Computed values

[r2SCAN] Pd8GaGe2 (C2/m, #12): bulk modulus = 160 GPa
[r2SCAN] NbMo7 (P4/mmm, #123): bulk modulus = 260 GPa
[r2SCAN] Fe2B7 (Pbam): bulk modulus = 267 GPa
[r2SCAN] FePd6Cu (P4/mmm, #123): bulk modulus = 181 GPa